Calculated properties

We ran GGA-PBEsol on the Cl interstitial (Cl$_\text{i}$) in Al$_6$Re in Cmcm, no. 63 (remark: not checked against measurements; a lower pair with a displaced host atom isn't counted; a host atom left its site as it relaxed) and found that its relative formation energy of Cl (most stable site = 0) under extreme Al-rich conditions, at which a native defect forms at no energy cost is 0.70 eV, its relative formation energy of Cl (most stable site = 0) under extreme Re-rich conditions, at which a native defect forms at no energy cost is 0.00 eV and its relative formation energy of Cl (most stable site = 0) at chemical potentials midway between the two limits is 0.00 eV.